{"formula": "Hg4Zn3BeSe8", "sg": "P1, No. 1", "xc": "r2SCAN+rVV10", "net spin moment [Bohr magnetons per atom]": 0.00}
{"formula": "Zn4GeTe5", "sg": "P3m1, No. 156", "xc": "r2SCAN+rVV10", "net spin moment [Bohr magnetons per atom]": 0.00}
{"formula": "Ca2BiTaO6", "sg": "R3, No. 146", "xc": "DFT (r2SCAN)", "net spin moment [Bohr magnetons per atom]": 0.00}
{"formula": "Cu5Sb2", "sg": "R-3m, No. 166", "xc": "DFT (r2SCAN)", "net spin moment [Bohr magnetons per atom]": 0.00}
{"formula": "Zr2AlGeSi2", "sg": "Amm2", "xc": "DFT (r2SCAN)", "net spin moment [Bohr magnetons per atom]": 0.00}
{"formula": "Ti26Ta3Nb3N32", "sg": "R3m", "xc": "DFT (r2SCAN)", "net spin moment [Bohr magnetons per atom]": 0.00}
{"formula": "Cs3Li2MgPSeS", "sg": "P4/nmm, No. 129", "xc": "rev-vdW-DF2", "net spin moment [Bohr magnetons per atom]": 0.00}
{"formula": "HgZn2BeTe4", "sg": "I-42m, No. 121", "xc": "DFT (r2SCAN)", "net spin moment [Bohr magnetons per atom]": 0.00}